Simulation summary

The recoil ejection of Ti from the surface of O/TiN(100) at a coverage of 8.4 atoms/nm² on the initially bare surface (θ = 0° kick along the outward normal to Ti, 19.31 eV, anchored by 1 Ti-N and 4 Ti-O bonds, 0.25 Å below the highest atom, 0.71 nm² cell, 0 K, single trajectory) was studied in r2SCAN molecular dynamics, where its kinetic energy of the titanium atom's motion normal to the surface at 62.88 fs into the trajectory equals 2.72 eV, its kinetic energy of the titanium atom's motion normal to the surface at 79.63 fs into the trajectory equals 2.03 eV, its kinetic energy of the titanium atom's motion normal to the surface at 96.47 fs into the trajectory equals 1.66 eV and its kinetic energy of the titanium atom's motion normal to the surface at 116.12 fs into the trajectory equals 1.41 eV.